[DFT-HSE06] rhombohedral Bi2Se3 (space group R-3m), at 1.5 GPa: theoretical lowest direct bandgap = 0.438 eV [expt.: Bi2Se3 (tetradymite, R-3m) at ambient pressure: band gap = 0.27 eV (298 K)]